Computed values

formula	symmetry	system	method	conduction-band effective mass [m₀]
MgZn6O7	Imm2, no. 44	ε_biax = +3% in the (001) plane	DFT-PBE	0.16
ZrGeO4 (zirconium orthogermanate)	P321, no. 150	at p = 0.5 GPa	SCAN	0.63
La2LuAlO6	P4/mmm, no. 123	-	DFT-r2SCAN	0.64
Sc5InN6	Cmmm	-	optB88-vdW	0.29